Computed values

CaNiIn in Pnma | DFT (r2SCAN) | ρλ figure of merit along the worst transport axis 27.9 ×10⁻¹⁶ Ω m²
CrCo₂Zn in P4/mmm | DFT (r2SCAN) | ρλ figure of merit along the worst transport axis 20.1 ×10⁻¹⁶ Ω m²
Y3Ir2Ga in P4/mmm | DFT (r2SCAN) | ρλ figure of merit along the worst transport axis 19.8 ×10⁻¹⁶ Ω m²
La₂Pd₅Si₂ in P4/mmm | DFT (r2SCAN) | ρλ figure of merit along the worst transport axis 21.7 ×10⁻¹⁶ Ω m²